Calculated properties

rev-vdW-DF2//r2SCAN+rVV10 run on amorphous Si3N4 with 4.3 NH2 and 4.3 NH per nm², reaction [C2H3O2]* + Hf(OiPr)4 → OiPr* + [C2H3O2]Hf(OiPr)3 (Hf(OiPr)4 = tetraisopropoxohafnium) at a full inhibitor layer of acetic acid (bound by AcOH + NH2* → C2H3O2* + NH3; 4.3 per nm²), 1.16 nm² cell (remark: not checked against measurements; crowded by its periodic images; its edge-sharing tetrahedra may be unusually reactive; one patch of a glass that a learned potential made; the slab has a lower form) finished: ΔE‡ (from the adsorbed state) = 2.58 eV
hybrid DFT (HSE06) run on an O vacancy near the interface of monoclinic HfO2(001) on amorphous SiO2, 3.4 Å into the amorphous SiO2 from interface 1, at a site bonded to 2 Si (remark: one site in one model; this method missed its lab check; includes rebonding) finished: mass-weighted structural difference between the equilibrium geometries in charge states +2 and 0 = 22.0 amu^½ Å